Simulation summary

r²SCAN, for the best-conducting or the mean polarisation gives Zr3N2 (Pnma) (remark: above a zero of ε1 at 0.65 eV that is too damped to count) a lowest plasmon energy ħω_p (highest-conductivity or averaged polarization) of 14.57 eV.